First-principles data

Task: estimate the MACE-MPA-0+D3(BJ) (machine-learned potential) result for Mg2Hg6S5Se3 (space group P3m1, trigonal).
Answer: volume 26.4 Å³/atom

Q: What does DD-r2SCANH give for CaZrTeO6 (space group P312, trigonal)?
A: The calculated band gap is 5.75 eV.

Task: estimate the r²SCAN result for MoCu3S4 (space group P-42m, tetragonal).
Answer: density of states within about 0.4 eV of the Fermi level 0.395 states/eV per atom and energy relative to the P-43m order 57.03 meV/atom

Task: estimate the OFR2 result for HfZrNi4 (space group P-3m1) (remark: doubtful: it includes the strain energy of another functional's geometry).
Answer: energy of formation -0.44 eV/atom

Q: What does GGA-PBEsol give for Mn2Ir4InAl (space group P4/mmm)?
A: The elastic constant C11 is 384.0 GPa, the elastic constant C12 is 106.7 GPa, the elastic constant C13 is 215.0 GPa, the elastic constant C33 is 273.9 GPa, the elastic constant C44 is 144.9 GPa and the Poisson's ratio (Hill average) is 0.338.

Q: What does vdW-DF-cx give for Lu6In2N (space group Fm-3m, cubic)?
A: The density of states within about 0.2 eV of the Fermi level is 0.839 states/eV per atom.

Task: estimate the r²SCAN result for MgCdZnHgTe4 (space group Pmm2, orthorhombic) (-2% uniaxial strain along [010]).
Answer: lattice constant a 4.530 Å, lattice constant b 4.452 Å, lattice constant c 13.06 Å, density 5.754 g/cm³, mean distance to the nearest neighbour 2.754 Å and shortest distance from Te to its first shell of neighbours 2.676 Å

Q: What does HSE06 give for CaSnO3 (space group P4/mbm, tetragonal) (on the lattice of CaZrO3)?
A: The calculated smallest direct gap is 3.673 eV and the median energy of the optical transitions is 10.25 eV.